According to r2SCAN-D4//PBE0-D3(BJ), the gas-phase reaction Al(CH3)Cl2 → AlCl + CH3Cl (remark: the same calculation in ωB97M-V missed its lab check on main-group barriers; the program warned about an electronic state) has an activation enthalpy at 298 K (one step) of 415.6 kJ/mol.
At the optB88-vdW//rev-vdW-DF2 level, the reaction Ru(EtCp)(dmpd)* → Ru(EtCp)* + dmpd* on Ru(0001) precovered with 5.0 H per nm² (1.59 nm² cell, dmpd: 2,4-dimethylpentadienyl) (remark: the same calculation in rev-vdW-DF2 missed its lab check on clean surfaces' barriers; the search may have missed a lower arrangement of the layer; DFT didn't follow the whole path) shows an intrinsic activation energy of the surface step, from the adsorbed reactant of 0.71 eV.
At the hybrid DFT (HSE06) level, monoclinic (P21/c) ZrO2 with Y on 12.5% of the cation sites and compensating vacancies on 3.12% of the O sites, with the dopants filling adjacent cation planes in turn, normal to the polar phase's a axis (stress-free, Zr28Y4O62 cell) (remark: not checked against measurements) shows a calculated Eg (counting any defect levels) of 5.26 eV.
According to HISS, interstitial O in amorphous In-Zn-O with an In/Zn atomic ratio of 1/1 (at a site where it rests at charge 0 as a peroxide ion, with O bonded to Zn at 1.99 Å, Zn at 2.16 Å, In at 2.21 Å, and O bonded to Zn at 2.12 Å, Zn at 2.19 Å, In at 2.30 Å) (remark: a learned potential made the glass; not checked against measurements, and a related check on crystals missed; one site in one model) has a charge-state transition level (0/2−) under the CBM of 0.97 eV and a charge-state transition level (0/2−) referenced to the VBM of 1.98 eV.
At the r2SCAN+rVV10 level, the band of the rock of CH3 bonded to N (mixed with the rock of CH3 bonded to C; the lower in wavenumber of 2 such; 7 modes per cell) at the reacting site after the step Hf(NEtMe)4 → Hf(NEtMe)3* + NEtMe* on p(2×2) buckled-dimer reconstruction of clean Si(100) (1.2 nm² cell) (remark: the product may have lower forms) shows a contribution of the assigned motion to the band of 52 %.
According to r2SCAN with HSE06 band edges, a Si interstitial defect (Si(i)) in ordered Hf0.5Zr0.5O2 (Cmmm) (remark: a lower state may be missing) has a 0–0 transition energy for hole capture starting from charge state -2 of 4.02 eV, a reorganization energy for hole capture by the q = -2 defect of 0.90 eV, a ⟨ħω⟩ (h⁺ capture, initial q = -2) of 63 meV, a lower-bound estimate of the Huang–Rhys parameter S for hole trapping in charge state -2 of 14.2, a classical NMP hole-capture barrier (initial charge state -2) of 2.71 eV and an emission FWHM at 300 K for hole capture in charge state -2 of 0.61 eV.
According to HISS, antisite Zn on the Ga sublattice (Zn(Ga)) in InGaZnO4 (P2/m) (with its cations ordered, net spin 1 μB at charge 0 and 0 μB at charge -1) (remark: this method missed its lab check) has a charge-state transition level (0/1−) referenced to the VBM of 1.15 eV and a charge-state transition level (0/1−) under the CBM of 2.90 eV.
At the r2SCAN-D4//ωB97X-D3(BJ) level, the gas-phase dissociative ionization e⁻ + SnMe2(CF3) → SnMe(CF3)⁺ + CH3 + 2 e⁻ (remark: not checked against measurements) shows a thermochemical onset at 0 K of 9.91 eV.
At the LAK level, YHg3 (P63/mmc) (r2SCAN structure) shows a ρ₀λ product along a (constant mean free path approximation) of 13.8 ×10⁻¹⁶ Ω m², a ρ₀λ product along c (constant mean free path approximation) of 14.1 ×10⁻¹⁶ Ω m² and a ρλ (constant λ, from direction-averaged σ) of 13.9 ×10⁻¹⁶ Ω m².
At the LAK on r2SCAN geometries level, an O atom (bonded to 4 Zn at 1.91 to 2.18 Å) in a-InGaZnO (In:Ga:Zn = 1:1:4) (defect-free, quenched sample 4) (remark: such values missed their lab check; a learned potential made the glass; the sign means little, as η is near 1) shows a ¹⁷O quadrupolar coupling constant C_Q of -1.12 MHz.
At the RPBE level, a normal Si-O bond near the amorphous SiO2/amorphous InGaZnO4 interface (model 2) (2.1 Å into the amorphous SiO2 from interface 1, total charge 0, reaction: Si-O + a free H atom → Si• + H-O) (remark: one path at one site in one model; an end point may not be fully relaxed; a higher saddle may be missing; more than one step, with one saddle converged; the path dips below its end; not checked against measurements) shows a reverse barrier of 0.52 eV.
According to r2SCAN-D4//ωB97X-D3(BJ), the silylation channel of the gas-phase BCl3 + Si2H6 reaction leading to BCl2SiH3 + SiH3Cl (remark: not checked against measurements) has an enthalpy of reaction at 298 K of 7.9 kJ/mol.
At the rev-vdW-DF2 level, cyclo[CH(Si)CHCHCHCH] adsorbed on Si-terminated MnP-type RhSi(011) (axes b < a < c) shows a minimum adsorbate–surface Si–Rh distance of 2.30 Å, a shortest bond from adsorbate Si to surface Si of 2.73 Å, a minimum adsorbate–surface C–Si distance of 1.95 Å, a Si–C bond length in the adsorbate of 2.00 Å and a r_max(C–C), adsorbate-internal bonds of 1.56 Å.
At the optB88-vdW//rev-vdW-DF2 level, the transfer of one C atom from CCHCHC* to the Si/Ti-terminated C54-TiSi2(131) surface (axes a < b < c) to give CHCHC* and C* (remark: the same calculation in rev-vdW-DF2 missed its lab check; the saddle has no imaginary mode on a rigid slab; the barrier may be too low, as DFT didn't follow the whole path) shows an intrinsic activation energy of the surface step, from the adsorbed reactant of 1.52 eV.
According to HSE06+rVV10 on r2SCAN+rVV10 geometries, one Sn atom on free-standing monolayer h-BN with a 21.8° tilt boundary of pentagons and heptagons, with N-N bonds (remark: not checked against measurements) has a penetration barrier from above, relative to the landing site of 4.06 eV and an energy barrier for penetration through the sheet from below, measured from the landing site of 4.06 eV.
According to r2SCAN ΔSCF on r2SCAN+rVV10 geometries, an F atom (in F4Mo; bonded to Mo, and to W of the surface; one of 3 alike) of reacted MoF6 (split into F4Mo (on W) and 2 × F (on W)) on bare (110)-oriented tungsten surface (coverage 0.88 per nm²) (remark: its lab check passed, but had no case like this; other products may be lower) has a F 1s binding energy (referenced to the Fermi level, calibrated to one measured line) of 684.43 eV.
According to DFT (PBEsol), rs-MgO (16-f.u. supercell, 1 Mg replaced with Sr) (stress-free, space group Im-3m, pseudocubic axes a ≤ b ≤ c, single domain at 0 K and fixed strain) (remark: not checked against measurements; r2SCAN+rVV10 misses the rise in permittivity seen in real (Be,Mg)O films) has a dielectric constant along c between fields of ±1 MV/cm of 13.0, an electric-field-induced polarisation in the c direction at 1 MV/cm of 1.06 μC/cm2 and a stored energy density ∫E dP from 0 to 1 MV/cm along c of 0.53 J/cm³.
According to HSE06 + Boltzmann transport with a constant mean free path, 211 MAX phase Nb2AlC (r2SCAN structure) (remark: the same calculation in r2SCAN missed its lab check; so anisotropic that a polycrystal's value can lie far from the mean) has an ordinary Hall coefficient R0 at 295 K in a weak field parallel to a (negative for electron-like carriers) of -3.54 ×10⁻¹⁰ m³/C, a low-field ordinary RH (295 K, H ∥ c) of -1.20 ×10⁻¹⁰ m³/C and a directional mean of the ordinary Hall coefficient for ωcτ ≪ 1 at 295 K (RH < 0 for electrons) of -2.76 ×10⁻¹⁰ m³/C.
According to hybrid DFT (HSE06), interstitial H near the interface of nitrided SiO2 on 4H-SiC(11-20) (5.3 Å into the 4H-SiC from interface 2, bonded to 1 C + 1 Si at charge +1, bonded to 4 Si at charge -1) (remark: one site in one model; shallow levels aren't counted; its depth differs with its charge) has a thermodynamically stable charge state with EF at the 4H-SiC valence band maximum of 1 e and an equilibrium charge state at EF = EC in 4H-SiC of -1 e.
At the harmonic transition-state theory on optB88-vdW//rev-vdW-DF2 level, HCN(a) → CN(a) + H(a) on the Ir(111) facet (remark: the same calculation in rev-vdW-DF2 missed its lab check on barriers) shows a log10 of the forward rate constant in s⁻¹ at 200 °C of 3.3, a log10 of the forward rate constant in s⁻¹ at 300 °C of 5.1, a log10 of the forward rate constant in s⁻¹ at 400 °C of 6.4, a log10 of the reverse rate constant in s⁻¹ at 300 °C, per site at unit coverages of 3.6 and a base-10 logarithm of the reactive sticking coefficient at 300 °C of -1.1.
At the hybrid DFT (HSE06) level, V_O with 2 added Cl near the a-Al2O3/a-InGaZnO4 interface (0.2 Å into the amorphous InGaZnO4 from interface 1) (remark: one site in one model; a lower structure may be missing; not checked against measurements) shows a total energy gain from adding 2 free Cl atoms, charge state +2 throughout of 2.02 eV, a binding energy of 2 Cl relative to free atoms (positive = bound), with the Fermi level at the valence band maximum of amorphous InGaZnO4 of 2.02 eV, a passivation energy gain relative to 2 free Cl atoms (positive = bound), for a midgap Fermi level in a-InGaZnO4 of 2.02 eV and an energy released on binding 2 free Cl atoms, for EF = E_CBM of amorphous InGaZnO4 of 4.20 eV.
At the rev-vdW-DF2 level, the reaction Co(CH3NC(CH3)NCH2)(Me-amd)* → Co(Me-amd)* + CH3NC(CH3)NCH2* on Al/Co-terminated CoAl(110) (Me-amd: N,N'-dimethylacetamidinate) (remark: this method missed its lab check; only an estimate, as no saddle converged) shows an intrinsic activation energy of the surface step, from the adsorbed reactant of 0.43 eV.
At the B2GP-PLYP-D3(BJ)//ωB97X-D3(BJ) level, the gas-phase ion-pair formation e⁻ + HfOI2 → HfI2⁺ + O⁻ + e⁻ (remark: not checked against measurements) shows a thermochemical onset at 0 K of 13.30 eV.
At the transition-state theory on r2SCAN+rVV10 level, the reaction H2 → H* + H* on wurtzite CoO(0001) with 5.7 bridging OH per nm² (a model of cobalt's native oxide) (1.40 nm² cell, gas at 10 Pa) (remark: this method missed its lab check on barriers; the product can fall back, so it assumes a further step that takes 1 s; with estimated vibrations) shows a lg(r_net / s⁻¹) per site, competing pathways excluded, T = 150 °C of -9.2, a lg(r_net / s⁻¹) per site, competing pathways excluded, T = 250 °C of -9.4, a lg(r_net / s⁻¹) per site, competing pathways excluded, T = 350 °C of -9.5 and a lg(r_net / s⁻¹) per site, competing pathways excluded, T = 450 °C of -9.6.